Computed values

formula	symmetry	system	theory	remark	result
a-Al2SiO5	-	reaction Al-O + HBr → Al-Br + H-O of one molecule with one Al-O bond, one representative bond, d(Al–O) = 1.75 Å, forming ∠Al–O–Al = 93° and 146°, attacked Al bound to 4 O, leaving O to 3 Al	PBE0-D3(BJ) on r²SCAN+rVV10 geometries	a learned potential made the glass; the molecule splits at another bond first	calculated Γ-point band gap of the product supercell 6.53 eV
a-InGaZnO4	-	reaction Zn-O + H2S → Zn-SH + H-O of one molecule with one Zn-O bond, product, at a typical 2.01 Å Zn–O bond, attacked Zn bonded to 4 O, leaving O to 2 Zn and 2 In at 107°, 118° and 127° to the bond	r²SCAN+rVV10	a learned potential made the glass; other bonds change too; the molecule falls apart with no barrier	internuclear distance r between the attacked zinc and the leaving oxygen 4.11 angstrom; r(Zn_attacked–S_molecule) 2.29 angstrom; distance between the S of the molecule and the transferred H 2.30 angstrom; O···H distance (leaving atom to transferred atom) 0.97 angstrom
Ir(C2H7NO)(H2O)4³⁺ (aq)	-	octahedral, singlet, ligand bound by 1 alcohol OH and 1 amine N, protonated at coordinated alcohol O; ligand, in any protonation state: ethanolamine	B3LYP-D4/C-PCM with no outer waters	-	Ir–N_amine bond distance 2.050 angstrom; d(Ir–OH, ligand alcohol) 2.058 angstrom; shortest Ir–Ow bond distance 2.065 angstrom; largest Ir–Ow bond distance 2.113 angstrom
reaction Si2Cl6* → 2 SiCl3* on Si-terminated IrSi(011) (axes b < a < c) precovered with 19.1 Ir per nm²	-	surface cell area 1.57 nm²	r²SCAN+rVV10//rev-vdW-DF2	the same calculation in rev-vdW-DF2 missed its lab check on clean surfaces' barriers; DFT didn't follow the whole path; the saddle is mainly another motion than the bond's breaking; it binds differently on the clean surface; the clean surface's value is doubtful	ETS(covered) − ETS(clean), both relative to the gas phase -0.60 eV
SiC	P6_3mc, hexagonal	C-site Cl impurity at the basal 90° Shockley partial dislocation with Si core, 4H polytype, Burgers vector 1/3⟨1-100⟩, line along ⟨11-20⟩, glide plane (0001), core structure: glide set, with the single-period reconstruction, one defect per 12.3 Å of line	r²SCAN	-	distance between Cl and its closest neighboring atom at the core, charge +1 2.15 angstrom; Löwdin atomic charge of Cl at the dislocation core (defect charge state +1) 0.12 e; separation between the most favourable binding site and the centre of the dislocation core in charge state +1 1.9 angstrom; excess Voronoi volume, in the undecorated dislocation core, of the lowest-energy site for defect charge +1 0.5 %
baddeleyite-type HfO2	-	Si-Ta pair (Si_Hf–Ta_Hf), global-minimum configuration found for each charge state	HSE06	the supercell may bias an open shell's anisotropy; not checked against measurements	hydrostatic strain-induced shift in formation energy for charge state q = 0 at ΔV/V = -1.5% -17 meV; hydrostatic strain-induced shift in formation energy for charge state q = 0 at ΔV/V = +1.5% 13 meV; formation energy at -2% (001) biaxial strain relative to the unstrained crystal, q = 0 -260 meV; change in defect formation energy at -1% strain under uniaxial stress along [100], charge state 0 16 meV; change in defect formation energy at +1% strain under uniaxial stress along [100], charge state 0 -21 meV
silicon vacancy near the interface of SiO2 with the two polar faces of 4H-SiC in model 3	-	5.8 Å into 4H-SiC from interface 1 (Si face, (0001), 4H-SiC/SiO2), site bonded to 4 C	HSE06	one site in one model	total spin magnetization in charge state -4 0.00 μB; d(C–C), shortest across the vacancy in the -4 charge state 3.22 angstrom
3C-SiC (F-43m) with Zn on 1.56% of the C sites (7.6×10²⁰ cm⁻³)	-	periodic array of neutral dopants, at the undoped r2SCAN lattice, no spin-orbit coupling	r²SCAN	not checked against measurements	dopant-induced VB edge shift (host-core reference) -0.099 eV; remaining spectral weight at the top of the valence band 86 %; VBM weight on Zn 0.5 %; spin splitting at the top of the valence band (E_minority − E_majority) 0.017 eV; doping-induced conduction band edge shift (aligned at the host cores) 0.042 eV; Bloch character retained by the conduction band edge 97 %
gaseous Ru(NH2)(hfac)(CO)2⁻	-	doublet, anion of: amidodicarbonyl(hexafluoroacetylacetonato)ruthenium	ωB97X-D3(BJ)	-	smallest C–Ru–N valence angle 93 °; widest C–Ru–N angle 166 °; smallest C–Ru–O valence angle 92 °; widest C–Ru–O angle 176 °; smallest N–Ru–O valence angle 84 °; widest N–Ru–O angle 95 °
Ge(100)-(2×1) with one OH and one H per dimer, all OH on the same side of the dimer row	-	reaction O-H* + Si2Cl6 → O-Si(SiCl3)Cl2* + HCl (first ligand exchange; SiCl3 = trichlorosilyl), 1.28 nm² surface cell	ωB97M-V//r²SCAN+rVV10 with a CCSD(T) cluster correction	r2SCAN+rVV10 missed its lab check on barriers; a barrierless path may exist; a lower path may exist	ΔE‡ (from the adsorbed state) 0.39 eV; saddle-point energy relative to the separated reactants -0.49 eV; reverse activation barrier measured from the adsorbed final state 0.60 eV; maximum uphill energy along the full pathway through desorption, from any state to any later one 0.39 eV
vacuum-separated Hf0.5Zr0.5O2 (010) slab containing 6 cation planes and constructed from the non-centrosymmetric orthorhombic structure (space group Pca2_1)	-	polar axis c, Hf and Zr in alternate planes, 2×1 cell, bare, doped with 2 N for O and 1 O vacancy per 53 Å² cell, dopants in the middle layers	r²SCAN+rVV10	not checked against measurements; the doped film is only metastable	mean doping-induced bond-vector change in cation layer 1 from the surface, averaged over both faces 0.17 angstrom; mean doping-induced bond-vector change in cation layer 2 from the surface, averaged over both faces 0.41 angstrom; mean doping-induced bond-vector change in cation layer 3 from the surface, averaged over both faces 0.27 angstrom
non-crystalline Ga-Zn oxide of metal composition Ga:Zn = 5:1	-	O atom (bonded to 1 Ga and 2 Zn; 3.30 Å from the defect) at an O vacancy holding two H (charge +2; as one H on metal and a hydroxyl; the missing O was bonded to 2 Ga and 1 Zn; nearest metals Ga at 1.8 Å, Ga at 2.1 Å, Zn at 2.5 Å, Ga at 2.9 Å and Ga at 3.1 Å)	r²SCAN	such values missed their lab check; a learned potential made the glass	nuclear quadrupole coupling constant C_Q of ¹⁷O 4.87 MHz; quadrupolar asymmetry 0.54